DFT results

r2SCAN gives interstitial F in zinc-blende boron monophosphide (charge +1) (remark: its structure depends on the supercell's size) a distance from F to B (the nearest B) of 1.50 Å, a distance from F to P (the nearest P) of 1.65 Å, a distance from F to P (the 2nd nearest P) of 2.39 Å, a distance from F to B (the 2nd nearest B) of 2.46 Å and a distance from F to B (the 3rd nearest B) of 2.61 Å.

PBEsol gives substitutional F on the As site in cubic boron monoarsenide (charge -1, 1 unpaired electron, F relaxed off the site) a distance from F to B (the nearest B among the neighbors of F and of its starting site) of 1.40 Å, a stretching force constant between F and B (the nearest B among the neighbors of F and of its starting site) of 20.9 eV/Å², a distance from F to B (the 2nd to 3rd nearest B among the neighbors of F and of its starting site) of 2.58 Å, a stretching force constant between F and B (the 2nd to 3rd nearest B among the neighbors of F and of its starting site) of 0.4 eV/Å², a distance from F to B (the 4th nearest B among the neighbors of F and of its starting site) of 2.62 Å and a stretching force constant between F and B (the 4th nearest B among the neighbors of F and of its starting site) of 1.4 eV/Å².

r2SCAN gives interstitial F in c-boron nitride (charge -1) a distance from F to B (the 4 nearest B) of 1.59 Å, a stretching force constant between F and B (the 4 nearest B) of -1.3 eV/Å², a distance from F to N (the 6 nearest N) of 1.97 Å and a stretching force constant between F and N (the 6 nearest N) of 20.5 eV/Å².